Computed values

## LiMg (space group P-6m2)
PBE results
lattice parameter a: 3.114 Å
unit cell dimension c: 5.066 Å
ρ_calc: 1.220 g/cm3
nearest-neighbor distance averaged over all atoms: 3.106 Å
smallest first-neighbour distance of lithium: 3.106 Å
maximum first-shell bond length around lithium: 3.114 Å